| Crystal | Case | Functional | Remark | Shortest pseudocubic lattice parameter [angstrom] | Middle pseudocubic lattice parameter [angstrom] | Largest pseudocubic lattice parameter [angstrom] |
|---|---|---|---|---|---|---|
| Hf0.5Zr0.5O2 in the tetragonal P42/nmc structure with La replacing 3.12% of the cations and F replacing 1.56% of the anions | unstressed, disorder represented by a single Zr16Hf15LaO63F quasirandom cell | r²SCAN+rVV10 | not checked against measurements | 5.087 | 5.092 | 5.209 |